Task: estimate the SCAN result for tetragonal ordered RbTa0.5Nb0.5O3 (I4mm, no. 107) (remark: doubtful: it includes the strain energy of another functional's geometry).
Answer: mixing energy relative to RbNbO3 and RbTaO3 in the P4mm structure 0.595 meV atom⁻¹